Calculated properties

harmonic transition-state theory on r2SCAN+rVV10//rev-vdW-DF2 predicts that CHOH(ads) → CH(ads) + OH(ads) on ScSi(010) (Sc/Si termination, cell axes c < a < b) (remark: the same calculation in rev-vdW-DF2 missed its lab check on barriers) has a decadic logarithm of the forward rate coefficient in s⁻¹ at 200 °C of 12.1, a decadic logarithm of the forward rate coefficient in s⁻¹ at 300 °C of 12.3, a decadic logarithm of the forward rate coefficient in s⁻¹ at 400 °C of 12.5 and a common logarithm of the rate constant of the back reaction in s⁻¹ per site, at 300 °C and unit coverages of -8.6.

r²SCAN predicts that a Zn atom (with a share of the trapped electrons; neighbours O at 2.05, 2.14 and 2.26 Å; nearest metal Zn at 2.42 Å; 4.21 Å from the defect) at an O vacancy holding one H (charge -1; as H on metal; the missing O was bonded to 1 Ga and 2 Zn; nearest metals Ga at 1.7 Å, Zn at 2.0 Å, Zn at 2.3 Å, Zn at 2.8 Å and Ga at 3.6 Å) in amorphous Ga-Zn-O with Ga:Zn = 1:1 (remark: a learned potential made the glass; it may ionize in a larger cell; metals trap two of the electrons) has an excess s-electron population in the atomic sphere over that of the same atom in the absence of the defect of 0.14.

r²SCAN predicts that a Zn atom (with a share of the trapped electrons; neighbours O at 1.95, 1.96 and 2.01 Å; nearest metal In at 2.77 Å; 2.07 Å from the defect) at an O vacancy (charge 0; the missing O was bonded to 2 In and 2 Zn; nearest metals In at 1.7 Å, Zn at 1.9 Å, Zn at 2.1 Å, In at 2.9 Å and Zn at 3.2 Å) in amorphous In-Zn-O with In:Zn = 1:5 (remark: such values missed their lab check; a learned potential made the glass; it may ionize in a larger cell) has a ⁶⁷Zn quadrupolar coupling constant C_Q of 13.1 MHz and an asymmetry parameter of the nuclear quadrupole interaction of 0.38.

r2SCAN on HSE06 geometries gives a substitutional beryllium impurity complexed with a substitutional silicon impurity (Be_C–Si_C) in cubic carbon (Fd-3m) (charge -1, spin 1/2, about C3v symmetry, nucleus: C with 4 C at 1.53 to 1.55 Å, 4.95 Å from the atom with the most spin, mean of 3 alike) (remark: in a test radical the isotropic part was over 25% off the all-electron value) a carbon-13 contact hyperfine coupling of 20.3 MHz and a dipolar part of the ¹³C hyperfine interaction, (A∥ − A_iso)/2 of 2.03 MHz.

rev-vdW-DF2 gives dissociation of adsorbed Si3H8 into SiH3SiHSiH3* and H* on Ni-terminated δ-Ni2Si(100) (lattice parameters b < a < c) bearing 13.4 Si atoms per nm² (surface cell area 1.05 nm²) (remark: not checked against measurements; the surface itself rearranges) a reaction energy with each species adsorbed separately of -1.42 eV.

DD-PBE0 on HSE06 geometries gives a scandium-for-gallium substitution complexed with a gallium-site vacancy (Sc_Ga–V_Ga) in gallium mononitride (charge -1, spin 1, about Cs symmetry, nucleus: Ga with 4 N at 1.88 to 1.97 Å, 3.85 Å from the atom with the most spin) a C_Q(⁶⁹Ga) of -24.2 MHz and a spin density integrated over the atom's Voronoi cell of -0.002 electrons.

harmonic transition-state theory on rev-vdW-DF2 predicts that the reaction Pt(CH2CHCH2)2* → Pt(CH2CHCH2)* + CH2CHCH2* on Si-terminated PtSi(011) (axes b < a < c) precovered with 3.8 CH2CHCH2 per nm² (surface cell area 1.58 nm²) (remark: this method missed its lab check on clean surfaces' barriers; the layer rearranges into a higher form than its reference, and a lower one may exist; any barrier to entering the layer is left out; no saddle, and the path may rise further; may be too fast, as any rise to the separated fragments isn't counted) has a base-10 logarithm of the reaction probability per incident gas molecule at 300 °C, if not blocked by the layer of 0.0.

rev-vdW-DF2 predicts that the reaction Ir(MeCp)(chd)* → Ir(chd)* + (MeCp)* on Ir(211) precovered with 5.5 H per nm² (1.82 nm² cell, chd: 1,3-cyclohexadiene) (remark: this method missed its lab check on clean surfaces' barriers; an adsorbate's ring lies on the surface, and has nearly left its metal) has a reaction barrier measured from the adsorbed reactant of 0.18 eV.

r2SCAN+rVV10 gives the band of the C-C stretch of CH bonded to two C and Ru (mixed with the bend of CH bonded to two C and Ru; 3 modes per cell) at the reacting site after the step O-H* + Ru(EtCp)(dmpd) → O-Ru(EtCp)* + Hdmpd (dmpd = 2,4-dimethylpentadienyl) on hydroxylated monoclinic HfO2(-111) with terminal and bridging OH densities of 2.3 and 2.3 nm⁻² respectively (cell area 1.3 nm²) (remark: such values missed their lab check in r2SCAN+rVV10; the product may have lower forms) an intensity-weighted harmonic frequency ΣI_iω_i/ΣI_i of 1395 1/cm and a harmonic wavenumber after deuteration (H → D) of 1328 1/cm.

HSE06 gives an aluminum-for-zirconium substitution complexed with a fluorine-for-oxygen substitution (Al_Zr–F_O) in hafnium zirconate (Pc) (alloy with ordered site occupancies, energetically preferred defect structure taken separately for each charge) (remark: not checked against measurements) a charge-state -1 relaxation volume, Fermi level pinned to the valence band edge of 0.2 Å³ and a V_rel (q = -1, E_F = CBM) of -1.5 Å³.

HSE06 predicts that C on Si's site next to C on Si's site in 4H-SiC (P63mc) (in its lowest form at each charge) (remark: the pair may not be bound; not checked against measurements) has a lowest eigenvalue of the elastic dipole tensor in charge state 0 (positive for lattice expansion) of -30.2 eV, a second-largest principal component of the elastic dipole tensor for charge state 0 (positive if the defect expands the lattice) of -28.6 eV and a largest eigenvalue of the defect force-dipole tensor at charge 0 (positive when the defect expands the lattice) of -27.7 eV.

ωB97M-V/SMD//B3LYP-D4 predicts that the first transition state in the aqueous oxidation of the Si-H bond of Si-H at a corner of a ten-atom cage cut from silicon and capped with H, as on a (111) face (a cluster model of silicon) by H2O2 with F⁻ (3 further explicit waters, etchant at 1 mol/L, its parts already together, multistep oxidation; at this point: Si-O forms and 2 H transfers) has a WBI(Si–H_leaving) of 0.93, a q_IAO(central Si) of 0.19 e, an IAO charge q(H) of the leaving atom of -0.11 e and a forming-bond Si–O Wiberg index of 0.13.

DD-PBE0 on HSE06 geometries gives Y on Zr's site next to interstitial H in monoclinic ZrO2 (P21/c) (charge -1, spin 1/2, about C1 symmetry) (remark: this charge is never the stable one) a sum of H atomic spin populations of 0.01 electrons, a sum of O atomic spin populations of 0.30 electrons, a sum of Y atomic spin populations of 0.00 electrons and a sum of Zr atomic spin populations of 0.69 electrons.

HISS + transition-state theory with r2SCAN prefactors predicts that O-vacancy defect in a-In-Ga-Zn-O of metal composition In:Ga:Zn = 2:1:1 (atomic) (171-atom cell, configuration 1) (remark: a learned potential made the glass; not checked against measurements; corrected for the glass's own relaxation) has a log10 of the defect diffusion coefficient in cm²/s for charge state +2 at 100 °C of -23.0, a log10 of the defect diffusion coefficient in cm²/s for charge state +2 at 200 °C of -18.1 and a log10 of the defect diffusion coefficient in cm²/s for charge state +2 at 300 °C of -15.0.

optB88-vdW//rev-vdW-DF2 predicts that splitting of CHOH* into CH* + OH* on the mixed aluminum/ruthenium-terminated RuAl(110) surface (remark: the same calculation in rev-vdW-DF2 missed its lab check) has a reaction barrier measured from the adsorbed reactant of 0.01 eV.

r2SCAN with HSE06 band edges gives a bromine-for-oxygen substitution (Br_O) in tetragonal barium metatitanate (Wyckoff site 1b, CN = 2 (Ti), d_avg = 2.05 Å, elemental reservoirs) (remark: the perfect host is probably unstable at 0 K; not checked against measurements) a defect formation energy at mid-gap of 3.92 eV and a most stable charge state with the Fermi level at midgap of 1 e.

rev-vdW-DF2 predicts that Co(PF3)4 adsorbed on the Co/Si-terminated CoSi2(110) surface (remark: this method missed its lab check; some starts fell apart, so it may be short-lived) has an E_form using solid Co and HF, PH3 and H2 gases as references of -7.65 eV.

r2SCAN+rVV10 predicts that the band of the bend of OH bonded to Si (mixed with the Si-O stretch of OH bonded to Si; motion of the slab's own bonds; the lower in wavenumber of 2 such; 4 modes per cell) at the reacting site before the step Ge-O-H* + HfCl4 → Ge-O-HfCl3* + HCl (earlier: GeCl4 binds at O-H and loses Cl as HCl, then H2O replaces the grafted group's Cl with OH, releasing HCl (three times)) on α-cristobalite SiO2(101) with 4.9 single silanols per nm² (1.6 nm² cell) (remark: such values missed their lab check in r2SCAN+rVV10) has a lowest harmonic frequency in the band of 953 1/cm, a harmonic wave number of the uppermost mode in the band of 1004 1/cm, a harmonic vibrational frequency for an electric field normal to the surface of 966 1/cm and a harmonic frequency ω as probed by a surface-parallel IR field of 973 1/cm.

HSE06 gives the C interstitial near the SiO2/4H-SiC(11-20) interface (a-SiO2, distance to interface 2 = 2.5 Å, q = +2: bonds to 2 O + 1 Si, q = -2: bonds to 2 O + 1 Si) (remark: one site in one model; includes a wider rearrangement of the stack; its rebonding leaves an atom further out short of a bond; this method missed its lab check) a thermodynamic transition level ε(0/-1) relative to the 4H-SiC valence band maximum of 2.81 eV, a depth of the 0/-1 charge transition level below the conduction band edge of 4H-SiC of 0.32 eV, an ε(0/-1) − E_VBM, a-SiO2 of 4.97 eV, an E_c − E(0/-1), amorphous SiO2 of 2.50 eV, a thermodynamic transition level ε(-1/-2) relative to the 4H-SiC valence band maximum of 3.12 eV and a depth of the -1/-2 charge transition level below the conduction band edge of 4H-SiC of 0.01 eV.

ωB97X-V predicts that the gas-phase oxidative addition Ru(cymene) + CH3OH → RuH(cymene)(CH3O) (cymene: p-cymene) has a Hirshfeld stockholder charge of the first reactant's ruthenium atom of 0.19 e.

r²SCAN predicts that a phosphorus-for-germanium substitution complexed with a silicon-site vacancy (P_Ge–V_Si) in zinc-blende SiGe (F-43m) (atomically ordered alloy, net magnetization 1 μB/cell (q = 0), 2 μB/cell (q = -1)) (remark: the spin is unsure; such values missed their lab check) has a reorganisation energy λ for q = 0, starting at the q = -1 equilibrium geometry of 0.06 eV, a dimensionless Huang–Rhys coupling constant S for the defect relaxing in charge state 0 from its charge -1 geometry of 7.1, an effective phonon energy at charge 0, 0/-1 configuration coordinate of 9 meV, a reorganisation energy λ for q = -1, starting at the q = 0 equilibrium geometry of 0.11 eV, a dimensionless Huang–Rhys coupling constant S for the defect relaxing in charge state -1 from its charge 0 geometry of 11 and an effective phonon energy at charge -1, 0/-1 configuration coordinate of 10 meV.

HSE06 gives a palladium-for-gallium substitution (Pd_Ga) in monoclinic gallium sesquioxide (Ga site with 6 O ligands, mean bond length 2.00 Å, net spin moment 1 μB when the charge is 0 and 2 μB when it is -1) a ΔQ (0/-1) of 2.01 amu^½ Å and a largest shift in atomic position between the relaxed 0 and -1 charge states of 0.19 Å.

DD-PBE0 on HSE06 geometries gives a nitrogen-for-oxygen substitution complexed with an antimony-for-tin substitution (N_O–Sb_Sn) in rutile tin(IV) oxide (charge +1, spin 1/2, about Cs symmetry, nucleus: Sn with 6 O at 2.05 to 2.09 Å, 4.71 Å from the atom with the most spin) a spin density integrated over the atom's Voronoi cell of -0.001 electrons.

PBEsol ΔSCF on r2SCAN+rVV10 geometries gives a Zn atom (in CH3Zn; bonded to C, and to Cl of the surface) of reacted ZnMe2 (split into CH3ClZn (with Cl from the slab, with no bond to the surface) and CH3 (on Si)) on Cl–Si(100)(2×1) with one Si–Cl bond per dimer atom (θ = 0.85 nm⁻²) (remark: not checked against measurements; other products may be lower) a core-level Zn 2p3/2 binding-energy shift (relative to Zn bonded to 2 C in gaseous ZnMe2) of -0.26 eV.

r2SCAN molecular dynamics gives the recoil ejection of Ge from the surface of clean Ge(100)-p(2×2) buckled-dimer surface after addition of 1.6 O atoms per nm² (0 K, 1.28 nm² cell, Ge kicked outward along the normal, 3 Ge-Ge and 2 Ge-O bonds to the surface, 0.82 Å below the topmost atom) (remark: this method missed its lab check on differences between elements' cohesive energies) a recoil threshold E_th, Ge removed as GeO of 5.84 eV.

PBEsol predicts that polar orthorhombic (Pca21) ZrO2 with Mg on 3.12% of the cation sites and Ta on 6.25% of the cation sites (unstressed, one Zr29Ta2MgO64 SQS, uniform polarization inversion, SA-type oxygen displacement across the cation planes, Pbcm structure on the path) (remark: the same calculation in r2SCAN+rVV10 missed its lab check; real films switch at far lower fields) has an intrinsic switching field from the maximum slope of the energy path, forward of 14.2 MV/cm and an intrinsic coercive field for backward switching, from the steepest slope of the energy path of 14.4 MV/cm.

binary-encounter-Bethe (BEB) theory on G0W0 levels//ωB97X-D3(BJ) predicts that gaseous Ti(NEt2)2 (name: bis(diethylamido)titanium) (remark: not checked against measurements) has a maximum total electron ionization cross section σ_max of 34.8 Å² and an electron energy at which the ionization cross section peaks of 72 eV.

r2SCAN ΔSCF on r2SCAN+rVV10 geometries predicts that an O atom (in C6H15O3Ti; bonded to C and Ti, and to Ti of the surface) of the adsorbed product of the step O-H* + Ti(OEt)4 → O-Ti(OEt)3* + EtOH on anatase TiO2(001) hydroxylated to 4.7 terminal OH groups/nm² (θ = 0.78 nm⁻²) (remark: not checked against measurements; the real surface's full reconstruction is left out; the product may have lower forms) has a core-level O 1s binding-energy shift (relative to O bonded to C and Ti in gaseous Ti(OEt)4) of 0.44 eV, an initial-state part of the O 1s shift (relative to O bonded to C and Ti in gaseous Ti(OEt)4) of 1.78 eV and a final-state (screening) part of the O 1s shift (relative to O bonded to C and Ti in gaseous Ti(OEt)4) of -1.34 eV.

r²SCAN gives Ni on Sc's site in ScAl (Pm-3m) a Bader charge on Ni of -1.84 e, a magnetic moment on the Ni atom of 0 Bohr magnetons, a trace of the relaxation volume tensor of -10.7 Å³ and a d_min(Ni-Al) of 2.56 Å.

r²SCAN gives C at a vacancy trap site in tetragonal elemental tantalum (P42/mnm) (the lowest of the inequivalent Ta sites, C next to 7 Ta, host Ta displaced off the lattice sites, including the vacancy's formation, C taken from CH4 with release of H2) (remark: not checked against measurements) a solution energy without ZPE correction of 3.34 eV and an E_sol (with ZPE) of 2.77 eV.

HSE06 predicts that B on Mg's site next to B on Mg's site in MgO (Fm-3m) (charge +1, spin 1/2, about C2 symmetry, nucleus: O with 1 B at 1.43 Å and 4 Mg at 2.01 to 2.41 Å, 1.43 Å from the atom with the most spin, mean of 2 alike) (remark: this charge is never the stable one) has a ¹⁷O HFC principal value A_ii (lowest in magnitude) of -11.0 MHz, a ¹⁷O principal hyperfine coupling constant (middle by magnitude) of -11.3 MHz, a largest-magnitude principal value of the ¹⁷O hyperfine tensor of -46.4 MHz and a core-polarisation term of the isotropic ¹⁷O HFCC of 8.83 MHz.

rev-vdW-DF2//r2SCAN+rVV10 predicts that the reaction O-H* + ZrCl4 → O-ZrCl3* + HCl (first ligand exchange) on hydroxylated α-Al2O3(0001) with 5.1 terminal and 5.1 bridging OH per nm² (1.37 nm² supercell) (remark: not checked against measurements; includes a rearrangement of the surface; other bonds change too) has an E_ads before reaction (negative = bound) of -1.67 eV.